{"formula": "tungsten (W)", "sg": "Im-3m, #229", "case": "under uniaxial tension along [111], all other stress components relaxed", "xc": "r2SCAN meta-GGA", "d_min(W–W) at peak stress (neighbor pairs of the unstrained lattice) [Å]": 2.69, "maximum W-W distance at maximum stress among pairs that are neighbors at zero strain [Å]": 3.43}
{"formula": "IGZO (InGaZnO4)", "sg": "P2/m, #10", "case": "F–H defect pair (F_i–H_i), cation-ordered structure, lowest-energy configuration for each charge state", "xc": "HSE06 hybrid DFT", "remark": "not checked against measurements", "relaxation volume in charge state 0 [Å3]": 12.9, "slope of the defect formation energy versus biaxial strain in the (001) plane (tensile positive) for charge state 0 [meV/%]": -236, "strain derivative of the defect formation energy under uniaxial tension along [100], charge state 0 [meV/%]": -74}
{"formula": "solid aluminum acetylacetonate (Al(acac)3)", "case": "crystalline molecular solid, P21/c symmetry, primitive-cell Z = 4", "xc": "r2SCAN+rVV10//rev-vdW-DF2", "remark": "the same calculation in rev-vdW-DF2 missed its lab check on differences between like compounds; melting and decomposition are ignored; a very soft mode may overstate the entropy and pressure", "log₁₀[p_vap(25 °C)/Pa]": -4.6, "log₁₀[p_vap(75 °C)/Pa]": -1.1, "log₁₀[p_vap(125 °C)/Pa]": 1.6, "log₁₀[p_vap(175 °C)/Pa]": 3.6, "sublimation point at 1 Torr [K]": 410}
{"formula": "beta-gallia", "sg": "C2/m, #12", "case": "F–vacancy defect pair (F_O–V_O), in the lowest-lying minimum on its diffusion path", "xc": "r2SCAN meta-GGA", "remark": "the pair may not be bound; a rival form or path lies close; not checked against measurements", "relaxation volume for q = +3, E_F at the VBM [Å3]": 6.8, "relaxation volume of the defect with charge +3, electron chemical potential at the CBM [Å3]": 28.5}
{"formula": "fourth transition state in the aqueous cleavage of the Si-N bond of Si(NH2)3-N(SiH3)2 (a cluster model of silicon nitride) by F⁻ with NH4⁺", "case": "3 further explicit waters, etchant at 1 mol/L, its parts already together, associative path; at this point: Si-N breaks", "xc": "ωB97M-V/SMD//B3LYP-D4", "Wiberg bond order (WBO) of the silicon–nitrogen bond to the leaving group": 0.09, "central Si atomic charge (IAO) [e]": 1.83, "net atomic charge of the leaving N from IAO population analysis [e]": -1.37}
{"formula": "gas-phase reaction Sn(OtBu)4 + HF → SnF(OtBu)3 + tBuOH", "xc": "ωB97M-V//PBE0-D3(BJ)", "remark": "not checked against measurements; the saddle lies below the separated products; the reactants first form a complex; the barrier from the reactants' complex may be much higher", "enthalpy of activation at 298 K (one step, relative to separated reactants) [kJ mol⁻¹]": -24.1, "G_TS − ΣG(separated reactants) at 298 K and 1 bar, one step [kJ mol⁻¹]": 19, "G_TS − ΣG(separated reactants) at 500 K and 1 bar, one step [kJ mol⁻¹]": 49, "G_TS − ΣG(separated reactants) at 700 K and 1 bar, one step [kJ mol⁻¹]": 78}
{"formula": "gas-phase reaction GaMe2(NiPr2) → GaMe2 + NiPr2", "xc": "CCSD(T)//PBE0-D3(BJ)", "remark": "not checked against measurements", "bond dissociation enthalpy (BDE) at 298 K [kJ mol⁻¹]": 339.6}
{"formula": "elementary step NH2NH* + * → NH2N* + H* on Ru(0001)", "xc": "harmonic transition-state theory on optB88-vdW//rev-vdW-DF2", "remark": "the same calculation in rev-vdW-DF2 missed its lab check on barriers", "200 °C forward rate constant, log10(k/s⁻¹)": 1.4, "300 °C forward rate constant, log10(k/s⁻¹)": 3.5, "400 °C forward rate constant, log10(k/s⁻¹)": 5.0, "common logarithm of the rate constant of the back reaction in s⁻¹ per site, at 300 °C and unit coverages": 0.8}
{"formula": "W on Ga's site with added H near the interface of amorphous Al2O3 on amorphous InGa3Zn2O8", "case": "0.6 Å into the amorphous InGa3Zn2O8 from interface 1", "xc": "HSE06 hybrid DFT", "remark": "one site in one model; one charge is only metastable; the glass itself may hold the carrier; the passivant doesn't stay bonded at the defect; includes a wider rearrangement of the stack; an unsure charge correction; this method missed its lab check", "(+4/+1) charge transition level above the a-InGa3Zn2O8 VBM [eV]": 3.83}
{"formula": "3C-silicon carbide", "sg": "F-43m, #216", "case": "Mg at the Si position (Mg_Si), at the chemical-potential limit giving the lowest formation energy, Δμ(Mg) = -0.01 eV, Δμ(Si) = -0.59 eV (elemental references)", "xc": "r2SCAN with HSE06 band edges", "remark": "not checked against measurements", "defect formation energy of the -2 charge state for E_F at the valence band edge [eV]": 6.53}
{"formula": "amorphous indium gallium zinc oxide with an atomic ratio of In:Ga:Zn = 10:1:1", "case": "In atom (bonded to 6 O; 3.62 Å from the defect) at interstitial H (charge -1; as H on metal; nearest metals In at 1.8 Å, In at 2.0 Å, Ga at 3.2 Å, In at 3.3 Å and Zn at 3.5 Å)", "xc": "r2SCAN meta-GGA", "remark": "not checked against measurements; a learned potential made the glass; usually not the lowest form at this charge; without the cell's charged background, about 0.2 eV higher per unit of positive charge; with the core hole its sign may differ", "initial-state chemical shift of the In 1s binding energy from its mean in the defect-free film [eV]": -0.16, "change in the atom's initial-state In 1s binding energy on introducing the defect [eV]": 0.02}
{"formula": "isolated neutral Au–Pb atom pair", "case": "most stable electronic state found", "xc": "scalar-relativistic r2SCAN", "energy of the highest occupied orbital at an internuclear distance of 0.45 Å [eV]": -3.34, "energy of the highest occupied orbital at an internuclear distance of 0.5 Å [eV]": -3.77, "energy of the highest occupied orbital at an internuclear distance of 0.6 Å [eV]": -2.18, "energy of the highest occupied orbital at an internuclear distance of 0.7 Å [eV]": -2.93, "energy of the highest occupied orbital at an internuclear distance of 0.8 Å [eV]": -3.64, "energy of the highest occupied orbital at an internuclear distance of 0.9 Å [eV]": -4.86}
{"formula": "Re", "sg": "P63/mmc", "case": "I1 stacking fault on (0001), under 2% compressive biaxial strain in the plane", "xc": "r2SCAN meta-GGA", "remark": "rough", "expansion normal to the fault plane [Å]": 0.00}
{"formula": "interstitial carbon near the interfaces of SiO2 on the polar basal faces of 4H-SiC", "case": "4H-SiC(000-1)/a-SiO2, C face, interface 2, 0.9 Å into a-SiO2, with 2 O + 1 Si nearest neighbours in charge state +1 and 2 O + 2 Si in charge state -2", "xc": "TASK", "remark": "one site in one model; one charge is only metastable; includes a wider rearrangement of the stack; the defect moves or rebonds away from this site; its depth differs with its charge; the same calculation in HSE06 missed its lab check", "ε(0/-1) − E_VBM, 4H-SiC [eV]": 3.01}
{"formula": "gas-phase dissociative ionization e⁻ + MeCHO → CH3CO + H⁺ + 2 e⁻", "case": "parent molecule: acetaldehyde", "xc": "r2SCAN-D4//ωB97X-D3(BJ)", "0 K thermochemical limit for the reaction [eV]": 17.22}
{"formula": "O vacancy in the vicinity of the a-InGaZnO4/a-SiO2 interface", "case": "5.3 Å from interface 2 in a-InGaZnO4, coordinated by 2 In and 2 Zn", "xc": "TASK", "remark": "one site in one model; the glass itself may hold the carrier; not converged with the cell's size; a lower structure may be missing; the same calculation in HSE06 missed its lab check", "(+2/0) charge transition level above the a-InGaZnO4 VBM [eV]": 2.45}
{"formula": "α-In2Se3 homobilayer in the AcBbA BcCaB configuration with both tetrahedrally coordinated sides at the interface", "case": "under +1% biaxial strain, stacking listed bottom to top, anions in uppercase", "xc": "rev-vdW-DF2 with spin-orbit coupling", "remark": "not checked against measurements; a layer's own planes slip at some shifts, so it may keep its form only by symmetry", "absolute Γ-point VBM position (referenced to the vacuum above) [eV]": -6.499, "wavefunction weight on layer 1 from the bottom at the valence band edge E_v [%]": 2, "wavefunction weight on layer 2 from the bottom at the valence band edge E_v [%]": 98, "conduction band edge at Γ with respect to the vacuum level above the slab [eV]": -6.070, "contribution of layer 1 from the bottom to the conduction band minimum [%]": 48, "contribution of layer 2 from the bottom to the conduction band minimum [%]": 52}
{"formula": "the gas-phase dissociative ionization e⁻ + IrO2F → IrOF⁺ + O + 2 e⁻", "xc": "r2SCAN-D4//ωB97X-D3(BJ)", "remark": "not checked against measurements", "0 K thermochemical limit for the reaction [eV]": 15.36}
{"formula": "a-SiO2 with F at an areal density of 4.1 × 10¹⁴ cm⁻²", "case": "etch step (*O)2SiF2 + HF(g) + NH3(g) → (*O)SiF3 + *OH + NH3(g) (HF breaking the Si-O back bond, with NH3 as the proton's relay), Si site with initial bond lengths Si-F 1.56, 1.58 Å and Si-O 1.60, 1.61 Å, breaking the 1.61 Å bond, 1.45 nm² cell", "xc": "HSE06-D3(BJ)//r2SCAN+rVV10 with a CCSD(T) cluster correction", "remark": "r2SCAN+rVV10 missed its lab check on barriers; a barrierless path may exist; a higher saddle may lie on the way; one patch of a glass that a learned potential made; one site of one small amorphous model; the saddle covers only a later part of the step; the saddle covers only part of the step; the surface is metastable, as it has a lower form", "E_a,rev (from adsorbed products) [eV]": 0.16}
{"formula": "an N dangling bond (backed by three Ga) near the interface of SiO2 on GaN(1-100)", "case": "0.7 Å into the GaN from interface 2, total charge 0, reaction: N• + H2 → N-H + H", "xc": "r2SCAN+rVV10", "remark": "one path at one site in one model; not checked against measurements", "energy barrier from the initial state to the transition state [eV]": 0.18, "reverse energy barrier [eV]": 0.53, "reaction energy ΔE_r (E_FS − E_IS) [eV]": -0.35}
{"formula": "H/Si(100)-(2×1) with H-Si-Si-H dimers", "case": "etch step (*Si)2(*SiH)SiH + HCl(g) → (*Si)(*SiH)SiHCl + *SiH (HCl breaking the Si-Si back bond; doped with As; As in place of a subsurface Si, two bonds from the site), 1.18 nm² surface cell", "xc": "RPBE//r2SCAN+rVV10", "remark": "not checked against measurements; a state is metallic, and so sensitive to the k-mesh", "adsorption energy of the pre-reaction complex (negative if exothermic) [eV]": 0.16, "relative energy of the product at the best site found (separated reactants as zero) [eV]": 0.28}
{"formula": "the reaction AlH(CH3)I* → AlHI* + CH3* on Al/Sc-terminated Al3Sc(111)", "xc": "rev-vdW-DF2", "Al-C separation at the saddle point for the dissociating bond [Å]": 2.36, "transition-state imaginary-mode wavenumber with immobile slab atoms, sign dropped [cm⁻¹]": 161, "net Bader charge on the adsorbate in the activated complex [e]": -1.07, "change in forward activation energy on including zero-point energy [eV]": -0.03}
{"formula": "gas-phase dissociation AlMeCl2 → AlMeCl + Cl", "xc": "B2GP-PLYP-D3(BJ)//ωB97X-D3(BJ)", "remark": "not checked against measurements", "dissociation energy at 0 K [eV]": 5.05}
{"formula": "atomic H adsorbed on amorphous HfO2 with 6.7 F per nm²", "case": "adsorbate loading of 0.84 per nm²", "xc": "r2SCAN+rVV10", "remark": "one small patch, and a learned potential made the glass; the surface is metastable, as it has a lower form", "sum of the net atomic Bader charges over the adsorbate [e]": 0.60, "adsorption-induced change in vacuum level, ΔE_vac [eV]": -0.32, "absolute value of the Hirshfeld magnetic moment on the adsorbate [Bohr magnetons]": 0.00}